DFT results

Compound  Symmetry  Functional  Result
CaSn2F6  P-1, #2  r²SCAN+rVV10  conduction-band effective mass 1.10 m0
HfVCl6  P-31c  r²SCAN+U+rVV10  V/N 24.5 Å3/atom